First-principles data

| crystal | system | theory | average C-Ru bond length to the surface [Å] | average Cl-Ru bond length to the surface [Å] | mean Bader charge of the largest adsorbed fragment of a molecule [e] | Δμz of the cell relative to the uninhibited surface, with z along the outward normal and positive meaning positive end outward [e Å] |
|---|---|---|---|---|---|---|
| clean Ru(0001) surface | inhibitor layer of dichlorodimethylsilane (bound by SiMe2Cl2 → SiC2H5Cl2* + ½ H2), 0.6 molecules per nm² in a 1.57 nm² surface cell | r2SCAN+rVV10 | 2.16 | 2.54 | -0.32 | 0.74 |